DFT results

ωB97M-V/SMD//B3LYP-D4 predicts that the aqueous cleavage of the Si-O bond of Si(C3H7)(OH)2-OSiH3 (a cluster model of a low-k film or a silane's monolayer) by HF2⁻ (3 further explicit waters, etchant at 1 mol/L, associative path) (remark: this method missed its lab check; a lower path may exist) has a Gibbs free energy of activation ΔG‡ at 25 °C for the greatest climb from the reactants or any previously reached minimum of 62.2 kJ/mol, a lg(k/s⁻¹) per bond from Eyring theory at 25 °C and c(etchant) = 1 mol/L of 1.9 and a log10 of the bimolecular Eyring rate constant per bond (L mol⁻¹ s⁻¹, 25 °C, dilute limit) of 1.9.
HSE06 ΔSCF on r²SCAN+rVV10 geometries predicts that a Si atom (in Cl2HSi; bonded to H and 2 Cl, and to O of the surface) of the adsorbed product of the step O-H* + SiHCl3 → O-SiHCl2* + HCl on OH-terminated amorphous SiO2 (4.1 OH nm⁻²) (coverage 0.69 per nm²) (remark: not checked against measurements; one small patch, and a learned potential made the glass; the surface is metastable, as it has a lower form; the product may have lower forms) has a shift in silicon 2p3/2 binding energy from that of silicon bonded to H and 3 Cl in SiHCl3 vapour of -0.48 eV.
DFT (r2SCAN) gives a Ga atom (bonded to 4 O; 3.29 Å from the defect) at an O vacancy holding one H (charge -1; as H on metal; the missing O was bonded to 2 In and 1 Ga; nearest metals Ga at 1.7 Å, In at 2.3 Å, In at 2.4 Å, Ga at 3.1 Å and In at 3.2 Å) in amorphous In-Ga oxide (In:Ga = 1:1) (remark: not checked against measurements; a learned potential made the glass; metals trap two of the electrons, and in HSE06 such forms are almost never as stable as charge +1; without the cell's charged background, about 0.2 eV higher per unit of positive charge; with the core hole its sign may differ) an initial-state contribution to the Ga 1s binding energy shift from the average over Ga atoms in the defect-free film of -0.56 eV and a Ga 1s BE shift (initial state only, same atom, defective minus pristine) of -0.28 eV.
transition-state theory on ωB97M-V//r²SCAN+rVV10 predicts that the reaction O-H* + MoO2Cl2 → O-MoO2Cl* + HCl at a full inhibitor layer of (diethylamino)trimethylsilane (bound by SiMe3(NEt2) + H* → SiC3H9* + C4H11N; 2.7 per nm²) on amorphous Al2O3 surface with an OH density of 7.2 nm⁻² (1.11 nm² cell, gas at 10 Pa) (remark: not checked against measurements; one patch of a glass that a learned potential made; the slab has a lower form; with estimated vibrations) has an activation energy of the reaction from the adsorbed state, from the local Arrhenius slope at 400 °C of 0.78 eV, a base-10 logarithm of the unimolecular rate constant from the adsorbed state in s⁻¹ at 400 °C of 7.4, a log10(k_−1/s⁻¹) for the reverse step at 400 °C of 8.3 and a log10 of the reaction probability at 400 °C of -6.4.
RPBE gives Cu at the coincidence interface of Mo(110) with N-terminated TiN(111) (one solute atom per 0.98 nm², matched at 14:13 surface cells, rotated by 0.8°, TiN strained by 0.2% and -2.7%) (remark: the same calculation in r2SCAN missed its lab check; an idealized interface, with no sites tried inside the TiN; the fracture surfaces are metastable) a change in Griffith work of interfacial separation per solute atom (Rice-Wang, negative if embrittling), solute on the TiN fracture surface of -0.79 eV.
r²SCAN ΔSCF predicts that the (Ga(Zn) + Sn(Zn)) complex in B4 ZnO (charge +1, atom: Ga with 4 O at 1.84 to 1.87 Å, part of the defect) (remark: such values missed their lab check, which had only other elements) has a ΔE_B(Ga 2p) relative to Ga_Zn (q = +1) of -0.16 eV, an initial-state contribution to the Ga 2p core-level shift relative to substitutional Ga on the Zn site in charge state +1 of -0.07 eV and a final-state component of the Ga 2p CLS (vs. Ga_Zn with q = +1) of -0.09 eV.
rev-vdW-DF2//r²SCAN+rVV10 predicts that HF adsorbed on monolayer MoS2 (freestanding) (coverage 0.72 per nm², intact) (remark: not checked against measurements) has an adsorbate binding energy E_b (more negative = stronger binding) of -0.14 eV.
HSE06 on r²SCAN geometries gives an In atom (bonded to 5 O and 1 H; to 5 O without the defect; 2.02 Å from the defect) at an O vacancy holding two H (charge 0; as two H on metals; the missing O was bonded to 3 In; nearest metals In at 2.0 Å, In at 2.4 Å, In at 2.5 Å, In at 2.6 Å and In at 3.1 Å) in amorphous In-Ga-Zn oxide (In:Ga:Zn = 5:1:6) (remark: such values missed their lab check, which had only other elements; a learned potential made the glass; includes a lasting rearrangement of the glass) a ¹¹⁵In nuclear quadrupole coupling constant (C_Q) of -118 MHz.
LAK on r²SCAN geometries predicts that a Ga atom (bonded to 4 O; 2.08 Å from the defect) at an O vacancy (charge +2; the missing O was bonded to 1 In, 2 Ga and 1 Zn; nearest metals Ga at 2.1 Å, Ga at 2.2 Å, In at 2.5 Å, Zn at 2.8 Å and Ga at 3.7 Å) in a-InGaZnO4 (low density, 5.53 g/cc) (remark: such values missed their lab check; a learned potential made the glass) has a ⁷¹Ga C_Q of 24.7 MHz.
r²SCAN+rVV10//rev-vdW-DF2 gives Al(C2H5)2F_ads → Al(C2H5)2_ads + F_ads on aluminum-terminated RuAl(100) (remark: the same calculation in rev-vdW-DF2 missed its lab check) an E_TS − E_IS, with the adsorbed reactant as initial state of 1.20 eV and an apparent activation energy relative to the gas-phase reactant of -1.16 eV.
rev-vdW-DF2 gives the cyclo-CCHCH(O)CHCH adsorption structure on W(110) (remark: some starts fell apart, so it may be short-lived) a shortest interfacial O–W bond, adsorbate O to surface W of 2.10 Å, a shortest interfacial C–W bond, adsorbate C to surface W of 2.14 Å, an O–C bond distance in the adsorbate of 1.50 Å and a max. C-C bond length (adsorbate) of 1.53 Å.
hybrid DFT (HSE06) gives F on O's site in HfZrO4 [Pc] (an ordered alloy, in its lowest form at each charge) (remark: the supercell may bias an open shell's anisotropy; not checked against measurements) an algebraically smallest eigenvalue of P_ij, the elastic dipole tensor, in the 0 charge state (positive if the crystal expands) of 0.7 eV, a P_2 (q = 0), elastic dipole tensor eigenvalue with P_1 ≤ P_2 ≤ P_3 (positive for expansion) of 3.2 eV and an elastic dipole tensor, max. principal value (q = 0, > 0 for expansion) of 8.2 eV.
ωB97M(2)//PBE0-D3(BJ) gives the gas-phase reaction Nb(NEtMe)5 → NbH(NEtMe)4 + MeN=CHMe (remark: not checked against measurements) a heat of reaction at 298 K (ΔH, negative if exothermic) of 135.5 kJ/mol.
HSE06 (partly with r²SCAN force constants) + T-matrix and Boltzmann transport predicts that the point defect Y(Si) in diamond cubic Si (charge -1, Y relaxed off the site, no free-carrier scattering, 1e20 defects/cm³) (remark: the same calculation in r2SCAN missed its lab check on dopants that give free carriers; from a small supercell, whose images affect the defect strongly; rough, as an atom is too loosely held to be harmonic) has a lattice thermal conductivity (T = 300 K, boundary mean free path Λ_b = 20 nm) of 11.1 W m-1 K-1, a lattice thermal conductivity (T = 300 K, boundary mean free path Λ_b = 100 nm) of 18.5 W m-1 K-1 and a lattice thermal conductivity (T = 300 K, boundary mean free path Λ_b = 1000 nm) of 25.6 W m-1 K-1.
rev-vdW-DF2 predicts that substitutional Re on the Mo site next to Te vacancy in freestanding 2H-MoTe2 monolayer (remark: not checked against measurements) has a formation energy when neutral (from hcp Re, bcc Mo and solid Te) of 3.48 eV.
optB88-vdW//rev-vdW-DF2 predicts that Rh(111) with adsorbed AlHF2 (remark: the same calculation in rev-vdW-DF2 missed its lab check on binding energies; a bond is so stretched that an adsorbate may be little more than its pieces) has a G_ads (harmonic), 10 Pa, 200 °C of -1.09 eV, a G_ads (harmonic), 10 Pa, 300 °C of -0.85 eV and a G_ads (harmonic), 10 Pa, 400 °C of -0.62 eV.
HSE06 on r²SCAN geometries predicts that an In atom (bonded to 5 O and 1 H; to 5 O without the defect; 2.06 Å from the defect) at interstitial H (charge -1; as H on metal; nearest metals In at 1.8 Å, In at 2.1 Å, Zn at 2.3 Å, In at 3.2 Å and In at 3.3 Å) in amorphous In-Ga-Zn oxide (In:Ga:Zn = 5:1:3) (remark: such values missed their lab check, which had only other elements; a learned potential made the glass; usually not the lowest form at this charge; includes a lasting rearrangement of the glass) has a ¹¹⁵In nuclear quadrupole coupling constant (C_Q) of -142 MHz.
DFT (r2SCAN) predicts that an O atom (bonded to 3 Ga; 2.51 Å from the defect) at an O vacancy (charge +2; the missing O was bonded to 4 Ga; nearest metals Ga at 2.1 Å, Ga at 2.2 Å, Ga at 2.3 Å, Ga at 2.4 Å and Ga at 3.3 Å) in Ga2O3 with an amorphous structure (remark: not checked against measurements; a learned potential made the glass; without the cell's charged background, about 0.2 eV higher per unit of positive charge; with the core hole its sign may differ) has an initial-state contribution to the O 1s binding energy shift from the average over O atoms in the defect-free film of 0.66 eV and an O 1s BE shift (initial state only, same atom, defective minus pristine) of 0.66 eV.
rev-vdW-DF2 predicts that Ru(CH3C(O)CHC(CH2)O) adsorbed on Ru(10-11) has a shortest Ru_ads–Ru_surf distance of 2.51 Å, a shortest interfacial C–Ru bond, adsorbate C to surface Ru of 2.19 Å, a shortest interfacial O–Ru bond, adsorbate O to surface Ru of 2.08 Å, a max. C-C bond length (adsorbate) of 1.51 Å, a C–O bond distance in the adsorbate of 1.34 Å and a Ru–C bond distance in the adsorbate of 2.18 Å.
DFT (r2SCAN) gives Al-doped Si (Fd-3m, 7.7×10²⁰ cm⁻³, 1.56 at.% substitutional Al) (periodic array of neutral dopants, at the undoped r2SCAN lattice) (remark: not checked against measurements) a spin–orbit coupling (SOC) contribution to the depth of E_F below the valence band top for the pure host with rigid bands at the same hole density of 0.015 eV.
r²SCAN+rVV10 gives the etch step Cl2(g) → Cl (on 1 Si) + Cl (on 2 Ni) (Cl2 breaking its Cl-Cl bond) on pristine NiSi(010) (Pnma, b < a, c) (1.13 nm² cell) (remark: not checked against measurements; the surface is metastable, as it has a lower form) a reaction energy with the separated reactants as the zero of energy of -4.50 eV.
RPBE//r²SCAN+rVV10 gives the reaction Sc (adatom) + Al (top layer) → Sc (top layer) + Al (adatom) (incorporation of an adatom) on clean AlN (10-10) (1.23 nm² cell) (remark: not checked against measurements) an incorporation energy E_inc, negative for favourable incorporation of -0.49 eV.
DFT (r2SCAN) predicts that the point defect Ag(i) in Ta [#229] has a net Bader charge of silver of -1.23 e, an Ag site moment, m(Ag) of 0.0 μB, a relaxation volume of 25.9 Å³ and a nearest Ag–Ta separation of 2.38 Å.
RPBE ΔSCF on r²SCAN+rVV10 geometries predicts that a Si atom (bonded to H and 3 N) of intact adsorbed SiH(NMe2)3 on bare Ir(111) (coverage 0.98 per nm²) (remark: not checked against measurements; at best metastable, as a reacted form is lower) has a core-level Si 2p3/2 binding-energy shift (relative to Si bonded to H and 3 N in gaseous SiH(NMe2)3, after adding the adsorbate-free surface's work function) of 0.40 eV.